Ta3W2PdSb [I4/mmm]; r2SCAN; ρ$_{calc}$: 14.39 g/cm3; E$_{hull}$ (compound itself excluded from the hull): 102 meV atom⁻¹; energy of cohesion: 6.75 eV/atom; D(E$_{F}$): 0.56 per eV per atom
BaSnS2 [P21/c]; HSE06+D3; calculated bandgap: 2.1 eV [expt.: band gap 2.4 eV (monoclinic)]
MgZrAs$_{2}$ [P6$_{3}$mc, No. 186]; r2SCAN; volume: 21 A^3/atom
minium (red lead); r2SCAN; optical dielectric constant calculated with r2SCAN: 5.26
ThSn$_{2}$S$_{4}$ [I4/mmm, No. 139]; HSE06+D3; volume: 24 A^3/atom
Li4MgGa2SnO8 [P43], (001) surface; r2SCAN; specific surface energy: 0.9 J/m2
Ra$_{2}$PO$_{2}$N$_{2}$H [P2$_{1}$2$_{1}$2$_{1}$, No. 19], (001) face; band alignment in G0W0 (on r2SCAN's bands) (remark: about 1.1 eV more on a face of like energy); E$_{vac}$ − E$_{VBM}$ (G0W0, lowest-energy surface): 4.03 eV; depth of the G0W0 quasiparticle conduction band edge below the vacuum level: -1.05 eV
CuPt$_{2}$Ru$_{2}$IrO$_{12}$ [Cmmm, No. 65]; r2SCAN; volume: 11 A^3/atom
Hf$_{3}$Co$_{2}$CuInSb$_{2}$ [Imm2, No. 44], (130) face, NM calculation; r2SCAN; specific surface energy: 2.0 J/m2
Ti12Os18Ge6H [C2/m], no spin; r2SCAN; formation energy per atom: -0.5 eV/atom
marcasite lithium superoxide; r2SCAN+rVV10; net magnetic moment μ: 0.0 Bohr magnetons per atom
Ti$_{2}$Re$_{3}$Al [P6$_{3}$/mmc, No. 194], (10$\bar{1}$2) face; r2SCAN; specific surface energy: 2.8 J/m2